Calculated properties

crystal; symmetry; system; functional; remark; result
a-InGaZnO (In:Ga:Zn = 3:1:2); -; "O atom (neighbours Ga at 1.83 Å (which has 4 O), Zn at 1.98 Å (4 O), In at 2.16 Å (5 O), In at 2.57 Å (5 O); 3.87 Å from the defect) at an O vacancy (charge +2; the missing O was bonded to 3 In and 1 Zn; nearest metals Zn at 1.9 Å, In at 2.3 Å, In at 2.4 Å, In at 2.6 Å and In at 3.4 Å)"; r2SCAN ΔSCF; "not checked against measurements; a learned potential made the glass; includes a lasting rearrangement of the glass; without the cell's charged background, about 0.2 eV higher per unit of positive charge"; core-level O 1s binding-energy shift (relative to its element's mean in the defect-free film) 0.44 eV
amorphous InGaZnO4; -; "O atom (bonded to 2 Ga and 1 Zn; 3.42 Å from the defect) at interstitial H (charge +1; as a hydroxyl; nearest metals Ga at 2.6 Å, In at 2.6 Å, Zn at 2.6 Å, Zn at 2.9 Å and Ga at 3.2 Å)"; LAK on r2SCAN geometries; "such values missed their lab check; a learned potential made the glass; includes a lasting rearrangement of the glass"; quadrupole coupling C_Q of ¹⁷O 4.72 MHz
amorphous In2O3; -; "In atom (bonded to 4 O; 3.99 Å from the defect) at an O vacancy holding one H (charge +1; as H on metal; the missing O was bonded to 4 In; nearest metals In at 1.9 Å, In at 2.2 Å, In at 2.3 Å, In at 2.5 Å and In at 3.7 Å)"; HSE06 on r2SCAN geometries; "such values missed their lab check, which had only other elements; a learned potential made the glass"; quadrupole coupling C_Q of ¹¹⁵In 108 MHz
gas-phase dissociative electron attachment e⁻ + Si(NMe2)3(NEtMe) → Si(NMe2)2(NEtMe) + NMe2⁻; -; -; B2GP-PLYP-D3(BJ)//ωB97X-D3(BJ); not checked against measurements; thermochemical threshold energy at 0 K 3.76 eV
methylated amorphous SiO2 (a model of SiOCH), with 2.8 Si-CH3 and 1.4 OH per nm², carrying the product of O-H* + RuCp2 → O-Ru(C5H5)* + CpH; -; H2 adsorbed, 1.45 nm² slab cell, gas phase at 10 Pa; transition-state theory on rev-vdW-DF2//r2SCAN+rVV10; "not checked against measurements; one patch of a glass that a learned potential made; the slab may have a lower form"; log10 of the equilibrium fractional coverage by the intact molecule, ignoring reactions (250 °C) -7.3
the aqueous conversion of [Cu(C5H7NO4)(H2O)3] (square pyramidal, doublet, ligand bound by 1 amine N and 1 carboxyl O) to [Cu(C5H7NO4)(H2O)2] (square pyramidal, doublet, ligand bound by 1 amine N and 2 carboxyl O); -; "balanced by liquid water; ligand, in any protonation state: L-glutamate"; LC-ωPBE-D3(BJ)/SMD//B3LYP-D4 with no outer waters; not checked against measurements; standard Gibbs energy change at 25 °C -0.3 kJ/mol
loss of one H atom from adsorbed CH3CH2I to the Cu(111) surface, leaving CH3CHI* and H*; -; -; rev-vdW-DF2; -; "C-H distance in the transition state (breaking bond) 1.63 Å; magnitude of the transition state's imaginary frequency (rigid slab) 917 cm-1; net Bader charge on the adsorbate in the transition state -0.17 e; zero-point correction to the forward barrier -0.20 eV"
gaseous GeCl3(dmae); -; name: trichloro(2-dimethylaminoethoxy)germane; B2GP-PLYP-D3(BJ)//ωB97X-D3(BJ); not checked against measurements; "vertical ionization energy 10.26 eV; adiabatic ionization energy (the cation is rearranged) 7.82 eV; adiabatic electron affinity (the anion is rearranged) 1.42 eV; anion vertical detachment energy (the anion is rearranged) 2.98 eV"
Ru(0001) (clean surface); -; "pentakis(dimethylamido)tantalum adsorbed on a full inhibitor layer of acetic acid (bound by AcOH → C2H3O2* + ½ H2; 7.6 per nm²), surface cell area 1.57 nm²"; r2SCAN+rVV10; not checked against measurements; molecular adsorption energy (negative if bound) -0.62 eV
vacuum-separated HfO2 (111) slab containing 5 cation planes and constructed from the non-centrosymmetric orthorhombic structure (space group Pca2_1); -; polar axis c, with 1 × (O²⁻ added on the positive face and O²⁻ taken off on the negative face) per 45 Å² cell; r2SCAN on r2SCAN+rVV10 geometries; "not checked against measurements; includes the effect of the field from its faces' net charge"; "excess energy per surface area (mean of both faces, relative to the crystal) 1.626 J/m²; energy relative to the bulk monoclinic (P21/c) phase 517.6 meV per cation; energy change from the bare film (per pair of charges put on the faces, negative if favorable) 0.698 eV"
CaF2; Fm-3m; interstitial W; r2SCAN with HSE06 band edges; "a lower state may be missing; a further charge may be stable"; lowest stable charge 0.00 e
the reaction IrH(CO)3* → Ir(CO)3* + H* on Al/Ir-terminated IrAl(110); -; -; optB88-vdW//rev-vdW-DF2; this method puts whole depositions too far uphill; reaction energy (each species adsorbed separately) -0.57 eV